r2SCAN run on a-In–Ga–Zn–O with cation ratio In:Ga:Zn = 1:3:2, O atom (bonded to 1 In, 1 Ga and 1 Zn; 3.45 Å from the defect) at interstitial H (charge -1; as H on metal; nearest metals Ga at 1.5 Å, Zn at 2.5 Å, In at 2.5 Å, Ga at 3.0 Å and Zn at 3.4 Å) (remark: such values missed their lab check; a learned potential made the glass; usually not the lowest form at this charge) finished: quadrupole coupling C_Q of ¹⁷O = 5.69 MHz, field-gradient asymmetry η = 0.18
LDA run on a (110) superlattice of perovskite SrTiO3 and BaTiO3, 3 and 1 cation planes in turn, stress-free, space group Pm, pseudocubic axes a ≤ b (remark: the same calculation in PBEsol on the r2SCAN+rVV10 structure missed its lab check) finished: optical permittivity along a = 6.38, optical permittivity along b = 6.38, optical permittivity along c = 6.38
one-shot HSE06 on r2SCAN+rVV10 orbitals and geometries run on cubic MgO (110) slab model (rock salt, Fm-3m, 10 cation layers, no substrate), 5 adsorbed H2O per face in a 2×2 cell (50 Å²) (remark: the same calculation in r2SCAN+rVV10 missed its lab check) finished: surface energy (mean of both faces, relative to the crystal and free H2O at 0 K) = -0.48 J/m², energy change from the bare film (per H2O taken up, negative if favorable) = -1.790 eV
HSE06 ΔSCF run on SiO2/Si(110) interface, Si atom (bonded to 4 O at 1.58 to 1.74 Å; 2.3 Å from the defect's centre; 3.3 Å into the amorphous SiO2 from the interface) at interstitial H (charge +1; 4.3 Å into the amorphous SiO2 from the interface) in a stack (remark: atoms' shifts narrowly missed their lab check; one small model of the interface; the frozen core made Si's shifts 12% too large in test molecules; includes this model's interface dipole) finished: core-level Si 2p binding-energy shift (relative to the mean line inside the Si without the defect) = 5.33 eV
r2SCAN on r2SCAN+rVV10 geometries run on dried amorphous SiO2, with strained, exposed Si and 1.4 free OH per nm², Mg atom (in C5H5Mg; bonded to 5 C, and to O of the surface) of reacted MgCp2 (split into C5H5Mg (on O) and C5H5 (on Si)), coverage 0.69 per nm² (remark: one small patch, and a learned potential made the glass; the surface is metastable, as it has a lower form; other products may be lower) finished: Bader charge of Mg (ground state) = 1.67 e, Bader charge of Mg (with the core hole, counting its charge) = 2.15 e, adsorbate's gain of Bader electrons with the core hole (which overstates the charge transfer) = 0.16
r2SCAN+rVV10 run on Si(001)-(2×1) slab with the remaining surface sites passivated by hydrogen, band of the symmetric C-H stretch of CH3 bonded to Ge (one mode per cell) at the reacting site after the step SiH3CH3(g) → SiH3* + CH3* (at neighbouring atoms of two dimers in one row (bare Ge and bare Ge)), cell covering 2.4 square nanometres (remark: not checked against measurements; this method's intensities are noisy on Si and Ge, and weak ones by twofold or more; the product may have lower forms) finished: infrared intensity (per cell, field normal to the surface) = 2.1 km/mol
harmonic transition-state theory on r2SCAN+rVV10//rev-vdW-DF2 run on the reaction NH2NH* → NH2N* + H* on Mo(111) (remark: the same calculation in rev-vdW-DF2 missed its lab check on barriers) finished: log10 of the forward rate constant in s⁻¹ (200 °C) = 3.0, log10 of the forward rate constant in s⁻¹ (300 °C) = 4.8, log10 of the forward rate constant in s⁻¹ (400 °C) = 6.1, log10 of the backward rate constant in s⁻¹ (300 °C, per site at unit coverages) = 0.6
r2SCAN+rVV10 run on clean (0001) facet of Ru, reaction HfCp(NMe2)3 → C11H22HfN3* + H* (by C-H scission; HfCp(NMe2)3 = (cyclopentadienyl)tris(dimethylamido)hafnium) at a full inhibitor layer of isopropanol (bound by iPrOH → C3H7O* + ½ H2; 3.8 per nm²), less one molecule per cell,, cell footprint 1.57 nm² (remark: not checked against measurements; an unconfirmed saddle; the inhibitors move aside, over an unknown barrier) finished: transition-state energy (relative to the separated reactants) = -0.85 eV, activation barrier (from the adsorbed state) = 0.61 eV, shift of the transition-state energy by the inhibitor (inhibited less uninhibited surface, each at its best site) = 2.20 eV